First-principles data

Q: What does r2SCAN ΔSCF on r2SCAN+rVV10 geometries give for an N atom (in C6H18HfN3; bonded to 2 C and Hf; accepting an H bond from N; one of 3 alike) of the adsorbed product of the step N-H* + Hf(NMe2)4 → N-Hf(NMe2)3* + HNMe2 on NH/TiN(111) (1 ML, bulk-continuation N sites) (coverage 1.08 per nm²) (remark: its lab check passed, but had no case like this; an idealized termination; the product may have lower forms)?
A: The N 1s core-level shift excluding final-state screening, relative to the same line of the substrate is -0.93 eV.

Q: What does transition-state theory on rev-vdW-DF2//r2SCAN+rVV10 give for the reaction Mo(NtBu)2(NMe2)2 → Mo(NtBu)2(NMe2)* + NMe2* (Mo(NtBu)2(NMe2)2 = bis(tert-butylimido)bis(dimethylamido)molybdenum) at a full inhibitor layer of trimethoxy(propyl)silane (bound by Si(nPr)(OMe)3 → SiC5H13O2* + CH2O* + ½ H2; 2.0 per nm²) on clean tungsten (110) surface (1.48 nm² cell, gas at 10 Pa) (remark: not checked against measurements; a product has no bond to the surface, and might desorb; the inhibitors move aside, over an unknown barrier; with estimated vibrations)?
A: The log k_b (base 10, backward reaction, s⁻¹) at 250 °C is -3.5.

Q: What does HSE06 on r2SCAN geometries give for an O atom (bonded to 1 In, 1 Ga and 2 Zn; 3.01 Å from the defect) at an O vacancy (charge 0; the missing O was bonded to 1 In, 1 Ga and 1 Zn; nearest metals Ga at 1.4 Å, In at 1.8 Å, Zn at 2.5 Å, In at 3.5 Å and In at 3.5 Å) in amorphous In-Ga-Zn-O (In:Ga:Zn = 1:1:4) (remark: such values missed their lab check; a learned potential made the glass)?
A: The ¹⁷O QCC (C_Q) is 2.08 MHz.

Q: What does rev-vdW-DF2 give for the reaction MoF* → Mo* + F* on Mo(110) precovered with 10.7 F per nm² (1.12 nm² cell) (remark: this method puts whole depositions too far uphill; the layer rearranges into a higher form than its reference, and a lower one may exist; the layer has a lower arrangement that the search missed)?
A: The reaction energy relative to isolated adsorbed species, without coadsorbate interactions is 0.14 eV.

Task: estimate the B3LYP-D4/C-PCM result for the intermediate in the aqueous cleavage of the Si-O bond of Si(OSi(OH)3)2(OH)-OSi(OH)3 (a cluster model of SiO2) by HF (3 further explicit waters, etchant at 1 mol/L, associative path; at this point: adduct).
Answer: Si-O bond distance (bond to the leaving group) 1.665 Å, Si-F bond length (entering group) 1.811 Å and angle subtended at the central atom by the added group and the leaving group 87 deg

Q: What does rev-vdW-DF2 give for PH2 on Al/Rh-terminated RhAl(110) (remark: this method missed its lab check)?
A: The formation energy with PH3(g) and H2(g) as reference states is -1.70 eV.

Task: estimate the DFT-HSE06 result for the Σ3 (110)//(114) asymmetric [1-10] tilt boundary of a rock-salt MgO bicrystal (remark: from thin grains and few k-points, so it can be tenths of an eV off; the two grains' band edges are offset, which narrows the gap).
Answer: calculated bandgap 4.36 eV, highest occupied eigenvalue relative to the bulk VBM 0.60 eV and lowest unoccupied state energy referenced to the bulk conduction-band minimum -1.27 eV

Q: What does RPBE on rescaled r2SCAN geometries give for a free-standing (100) nanofilm (thickness 0.8 nm) of cubic aluminum (Fm-3m, No. 225) (4 atomic layers, 300 K, current along [011]) (remark: not checked against measurements)?
A: The Sharvin conductance per unit width with E_F shifted by -0.2 eV is 14.9 G₀/nm, the Sharvin conductance per unit width with E_F shifted by -0.1 eV is 15.4 G₀/nm, the Sharvin conductance per unit width with E_F shifted by +0.1 eV is 15.9 G₀/nm and the Sharvin conductance per unit width with E_F shifted by +0.2 eV is 16.1 G₀/nm.

Q: What does scalar-relativistic Hartree-Fock give for the Ar + Re system (two neutral atoms in free space) (lowest electronic state found, head-on collision, by centre-of-mass energy) (remark: not checked against measurements; lacks spin-orbit coupling, which matters here)?
A: The apsis of the collision at 1 eV is 2.638 Å, the apsis of the collision at 3 eV is 2.152 Å, the apsis of the collision at 10 eV is 1.739 Å, the apsis of the collision at 30 eV is 1.418 Å and the apsis of the collision at 100 eV is 1.096 Å.

Task: estimate the r2SCAN+rVV10 result for I41/amd TiO2 (anatase) as a freestanding (100) slab 8 cation layers thick (bare) (remark: not checked against measurements; the k-mesh can miss a band edge).
Answer: mean ionization potential (IP) of the top and bottom surfaces 7.38 eV, EA (average of both surfaces) 4.75 eV and calculated band gap (counting any surface states) 2.62 eV

Task: estimate the rev-vdW-DF2 result for rhombohedral-stacked bilayer BN (Ab Bc from bottom to top) (under a vertical pressure of 0.5 GPa, sites lettered from the bottom, anions in capitals) (remark: not checked against measurements; sensitive to the choice of valence shells).
Answer: interlayer gap Δz between the interfacial atomic planes 3.237 Å

Q: What does DFT-r2SCAN give for the Al self-interstitial in cubic Al2Y (Fd-3m, No. 227) (remark: a host atom left its site as it relaxed)?
A: The relaxation volume in a 192-site supercell is 27.4 Å^3 and the shortest defect–Al distance is 2.45 Å.

Task: estimate the r2SCAN-D4//ωB97X-D3(BJ) result for the gas-phase EI fragmentation WH2Cl4 + e⁻ → [WH2Cl3]⁺ + Cl + 2e⁻ (remark: not checked against measurements).
Answer: thermodynamic threshold (T = 0 K) 10.98 eV

Q: What does rev-vdW-DF2 give for TiI adsorbed on Al-terminated Al3Ti(110) (remark: this method missed its lab check)?
A: The formation energy referenced to solid Ti and gas-phase HI and H2 is -1.54 eV.

Q: What does HSE06 ΔSCF on r2SCAN+rVV10 geometries give for an O atom (in ClMoO2; bonded to Mo, and to Zr of the surface; one of 2 alike) of the adsorbed product of the step MoO2Cl2 → MoO2Cl* + Cl* on clean m-ZrO2(-111) (coverage 0.75 per nm²) (remark: not checked against measurements; the product may have lower forms)?
A: The O 1s binding energy shift relative to O bonded to Mo in gas-phase MoO2Cl2 is -2.09 eV.

Q: What does DFT-PBEsol give for a substitutional Ta impurity at the Ti site in C54 titanium disilicide (remark: not checked against measurements)?
A: The ΔE^f (hydrostatic, ΔV/V_0 = -1.5%) is 20 meV, the ΔE^f (hydrostatic, ΔV/V_0 = +1.5%) is -17 meV, the formation energy shift under -2% in-plane biaxial strain on (001) is 57 meV, the formation energy shift under +2% in-plane biaxial strain on (001) is -38 meV, the ΔE_f at -1% strain under uniaxial stress along [100] is 15 meV and the ΔE_f at +1% strain under uniaxial stress along [100] is -12 meV.